[r2SCAN] SnCo3B [Pm-3m]: logarithmic volume derivative of the magnetic moment = 1.49, bulk modulus −V(∂P/∂V) = 191 GPa
[r2SCAN] PbSr5O6 [C2/m]: m*h (2° off [10−1]) = 0.98 m0, m*h (2° off [101]) = 7.8 m0, hole effective mass along b = 19 m0